DFT results

Zr2Ni2H in Pm | r2SCAN meta-GGA | mass density 7.38 g/cm^3 | E_hull (compound itself excluded from the hull) 56 meV/atom | cohesive energy Ec 5.05 eV per atom | electronic DOS g(EF) 0.50 per eV per atom
hafnium dioxide in P-3m1 | r2SCAN+rVV10 | mass density 8.51 g/cm^3 | cohesive energy Ec 7.67 eV per atom; vs experiment: HfO2 (monoclinic, P21/c): cohesive energy = 7.6959 eV per atom (0 K); HfO2 (phase not stated): density = 10.108 g/cm³ (X-ray diffraction)
NeFe2F6 in Fm-3m | r2SCAN+U | mass density 3.53 g/cm^3 | E_hull (compound itself excluded from the hull) 17 meV/atom
ScCo2Al in Fm-3m | r2SCAN meta-GGA | mass density 6.00 g/cm^3 | E_hull (compound itself excluded from the hull) 4 meV/atom | cohesive energy Ec 4.69 eV per atom | electronic DOS g(EF) 0.30 per eV per atom
Lu3AlO6 in R-3 | DFT (PBEsol) | mass density 8.77 g/cm^3
Li2VCl4 in Cmmm | r2SCAN meta-GGA | mass density 2.55 g/cm^3 | E_hull (compound itself excluded from the hull) -2 meV/atom | cohesive energy Ec 3.78 eV per atom
Sr2CoSbO6 in Fm-3m, spin-unpolarized | DFT (PBE) | mass density 6.12 g/cm^3 | cohesive energy Ec 4.84 eV per atom | electronic DOS g(EF) 0.61 per eV per atom
LaPd2Al2 in P4/nmm | DFT (PBEsol) | mass density 7.00 g/cm^3 | electronic DOS g(EF) 0.77 per eV per atom
Tl2HfS3 in P2_1/m | r2SCAN+rVV10 | mass density 7.54 g/cm^3 | E_hull (compound itself excluded from the hull) -13 meV/atom | cohesive energy Ec 4.61 eV per atom
CsTaS3 in P6_3/mmc | r2SCAN+rVV10 | mass density 5.04 g/cm^3 | E_hull (compound itself excluded from the hull) 35 meV/atom | cohesive energy Ec 5.01 eV per atom | electronic DOS g(EF) 0.24 per eV per atom
Nb4Pd5Sn5 in I-4 | r2SCAN meta-GGA | mass density 8.34 g/cm^3 | E_hull (compound itself excluded from the hull) 105 meV/atom | cohesive energy Ec 4.77 eV per atom
NdThGeP in I-4m2 | r2SCAN+rVV10 | mass density 7.48 g/cm^3 | electronic DOS g(EF) 0.219 per eV per atom
Pr3Au3Bi4 in I-43d, no spin | DFT (PBE) | mass density 11.00 g/cm^3
Ag2Se in Pm-3m | DFT (PBE) | mass density 2.02 g/cm^3 | E_hull (compound itself excluded from the hull) 330 meV/atom | cohesive energy Ec 2.32 eV per atom; vs experiment: Ag2Se (P212121): cohesive energy = 2.91 eV per atom (heats of formation); Ag2Se (naumannite, P212121): density = 8.24 g/cm³ (calculated from X-ray cell)
tribarium tungstate in Fm-3m | r2SCAN meta-GGA | mass density 6.62 g/cm^3 | E_hull (compound itself excluded from the hull) 106 meV/atom | cohesive energy Ec 5.93 eV per atom
KSc2InS4 in R-3m | r2SCAN+rVV10 | mass density 3.43 g/cm^3 | cohesive energy Ec 4.82 eV per atom